DFT results

substrate-free film of 10 cation planes cut parallel to (110) from a halite-type GaN crystal (Fm-3m), 2×2 cell, with 5 H2O taken up on each face per 50 Å² cell
functional: r2SCAN+rVV10
remark: this method missed its lab check; the bare film is only metastable
E_ads per H2O on the clean slab (negative if exothermic): -2.965 eV

(101)-oriented alpha-cristobalite SiO2 with 4.9 Q3 Si-OH surface sites per nm², band of the skeletal bend at CH bonded to two C and Hf (the lower in wavenumber of 2 such; 4 modes per cell) at the reacting site before the step O-Hf(C5H5)2Cl* + H2O → O-Hf(C5H5)2(OH)* + HCl (earlier: HfCp2Cl2 binds at O-H and loses Cl as HCl), 1.6 nm² cell
functional: PBEsol
remark: not checked against measurements
IIR per cell (E ⊥ surface): 0.7 km/mol

ZrSiO4 in #141, C interstitial defect, in the lowest form on its migration path
functional: HSE06
remark: a rival form or path lies close; not checked against measurements
ΔV_rel (q = -2, EF = EV): 11.7 Å³
trace of the relaxation volume tensor for q = -2, EF at the CBM: 2.9 Å³

NiCl2 adsorbed on (110)-oriented, Al/Ni-terminated NiAl after prior adsorption of 12.8 H atoms per nm², 0.94 nm² cell
functional: rev-vdW-DF2
remark: the layer rearranges into a higher form than its reference, and a lower one may exist
total net Bader charge summed over the adsorbate atoms: -1.07 e
work function change upon adsorption, ΔΦ: 0.41 eV
ω_max of the adsorbate (harmonic): 303 cm^-1